{"formula": "glassy Nb₂O₅", "case": "reaction Nb-O + H2 → Nb-H + H-O of one molecule with one Nb-O bond, at one typical 1.86 Å bond of the attacked NbO6 unit, leaving O shared by 2 Nb with a bond angle of 145°, transition-state values", "xc": "r2SCAN+rVV10", "remark": "a learned potential made the glass; other bonds change too; reducing the cations instead may be far more favourable; the attacked bond doesn't fully break", "Bader charge of the attacked Nb [e]": 2.77, "Bader charge of the leaving O [e]": -1.15, "Bader charge of the molecule's attacking H [e]": -0.34, "Bader charge of the transferred H [e]": 0.41}